{"compound": "D019 Fe3Ga", "space_group": "P63/mmc, #194", "method": "r2SCAN", "lowest optical phonon frequency at Γ (imaginary shown as negative) [1/cm]": 91.46}
{"compound": "CdMg3S2Te2", "space_group": "Pm", "method": "HISS", "calculated Eg (direct) [eV]": 2.219}
{"compound": "barium metatantalate (BaTa2O6)", "space_group": "P-31m, #162", "method": "PET-OMat-S (machine-learned potential)", "remark": "without LO-TO splitting", "ω_max(Γ) [1/cm]": 744}
{"compound": "YTlSSe", "space_group": "P-6m2", "system": "-2.4% uniaxial strain along [0001]", "method": "r2SCAN", "elastic strain energy [meV/atom]": 3.372, "σ (uniaxial, tension positive) [GPa]": -1.612}
{"compound": "As1 Ga4 P1 Sb2", "space_group": "I-4, #82", "method": "r2SCAN", "hole effective mass (harmonic mean over directions) [m₀]": 0.131, "highest Gamma-point phonon wavenumber of the calculated cell [1/cm]": 341.3, "energy of mixing ΔE_mix (reference states: Ga2AsSb and Ga2PSb, both in space group I-42d) [meV/atom]": 1.085}
{"compound": "NaLiSn2F6", "space_group": "R3", "method": "HISS+SOC", "remark": "doubtful", "lowest optical phonon frequency at Γ (imaginary shown as negative) [1/cm]": 44.79}
{"compound": "Ti4 Zn1", "space_group": "I4/mmm, #139", "method": "r2SCAN", "electronic density of states near the Fermi level (within about 0.4 eV) [states/eV per atom]": 1.149}
{"compound": "Al1 K1 O4 Si1", "space_group": "I-4, #82", "method": "r2SCAN", "remark": "without LO-TO splitting", "ω_max(Γ) [1/cm]": 1030}
{"compound": "Au1 Ba1 H3", "space_group": "R3m, #160", "method": "SG4", "effective mass of electrons [m₀]": 0.27}
{"compound": "Ag1 Ca1 Si3", "space_group": "I4mm, #107", "method": "PET-MAD-S 1.6 (machine-learned potential)", "enthalpy of formation [eV/atom]": -0.1}
{"compound": "Cd1 Mg1 Te4 Zn2", "space_group": "R3m, #160", "method": "HSE06", "calculated Eg (direct) [eV]": 1.831}
{"compound": "Nb4 Ta3 Zr1", "space_group": "P4/mmm, #123", "method": "PBEsol", "lowest optical phonon frequency at Γ (imaginary shown as negative) [1/cm]": 88.19, "phonon resistivity ρph perpendicular to c at room temperature [μΩ cm]": 29.75, "ρc (phonon-limited, 300 K) [μΩ cm]": 31.45, "electron-phonon coupling constant λ": 1.616, "electronic mean free path at room temperature [nm]": 1.680}
{"compound": "Fe2Pd5Pt", "space_group": "I4/mmm", "method": "rVV10", "electronic density of states near the Fermi level (within about 0.4 eV) [states/eV per atom]": 1.061, "spin polarization near EF [%]": -49.89, "largest on-site spin moment [μB]": 3.187}
{"compound": "Ga5As4Sb", "space_group": "I-4", "method": "PBEsol", "remark": "doubtful: the gap is so narrow that the bands may be inverted", "hole effective mass (harmonic mean over directions) [m₀]": 0.050}
{"compound": "Hf1 O3 Sn1", "space_group": "R3m, #160", "method": "LDA", "relative permittivity εr (electronic contribution, averaged over directions)": 5.676, "n∞ (orientational average)": 2.382, "optical birefringence (extraordinary minus ordinary)": -0.089}
{"compound": "Al2 As2 In1 Sb1", "space_group": "Immm, #71", "method": "PBEsol", "lowest optical phonon frequency at Γ (imaginary shown as negative) [1/cm]": -99.47}
{"compound": "MnAu4", "space_group": "I4/m", "method": "MACE-MPA-0 (machine-learned potential)", "mean atomic volume [Å³/atom]": 18}
{"compound": "Pd4Ni", "space_group": "I4/mmm", "method": "PBEsol", "transverse elastic wave velocity in the polycrystal [km/s]": 2.467, "Debye temperature ΘD from the average sound velocity [K]": 344.0}
{"compound": "Mg2Cd5Se7", "space_group": "R3m", "method": "PBEsol", "remark": "without LO-TO splitting", "ω_max(Γ) [1/cm]": 307}
{"compound": "Al3 Fe2 Pd1", "space_group": "P-3m1, #164", "method": "MACE-MPA-0 (machine-learned potential)", "mean atomic volume [Å³/atom]": 13}
{"compound": "SnP3", "space_group": "Pmm2", "method": "PBEsol", "enthalpy of formation [eV/atom]": 0.1}
{"compound": "gamma′-Pt3Al", "method": "LDA", "mean atomic volume [Å³/atom]": 14}
{"compound": "Al3 Co1 Ta2", "space_group": "R-3m, #166", "system": "+1% uniaxial strain along [11-20]", "method": "r2SCAN", "lowest optical phonon frequency at Γ (imaginary shown as negative) [1/cm]": 109.2}
{"compound": "Hf1 In1 Pd1", "space_group": "Cmcm, #63", "method": "HSE06", "electronic density of states near the Fermi level (within about 0.2 eV) [states/eV per atom]": 0.447}
{"compound": "Sr2NiCuSb2", "space_group": "P-6m2", "system": "+2.4% biaxial strain in the (0001) plane", "method": "MACE-MPA-0 (machine-learned potential)", "remark": "without LO-TO splitting", "ω_max(Γ) [1/cm]": 152}
{"compound": "Fr1 In1 O2", "space_group": "I-42d, #122", "system": "-2% uniaxial strain along [100]", "method": "PBEsol", "mean atomic volume [Å³/atom]": 21}
{"compound": "As1 Te2 Tl1", "space_group": "R3m, #160", "method": "r2SCAN", "remark": "without LO-TO splitting", "ω_max(Γ) [1/cm]": 173}
{"compound": "C1 O1 Ti4", "space_group": "P2/m, #10", "method": "vdW-DF2", "enthalpy of formation [eV/atom]": -1.3}
{"compound": "Pd1 Pt1 Se3 Te3 Ti1", "space_group": "R3, #146", "method": "vdW-DF-cx", "remark": "doubtful: it includes the strain energy of another functional's geometry", "energy of mixing ΔE_mix (reference states: Ti2PdTe3Se3 and PdPt2Te3Se3, both in space group R3) [meV/atom]": 67.26}
{"compound": "Cu1 Ge1 In2 Sr1", "space_group": "I4mm, #107", "method": "r2SCAN+SOC", "electronic density of states near the Fermi level (within about 0.2 eV) [states/eV per atom]": 0.239}
{"compound": "N6 Nb1 Ta5", "space_group": "Imm2, #44", "method": "PBEsol", "mean atomic volume [Å³/atom]": 11}
{"compound": "NaBaHgSb", "space_group": "F-43m", "method": "r2SCAN+rVV10", "effective mass of electrons [m₀]": 0.20}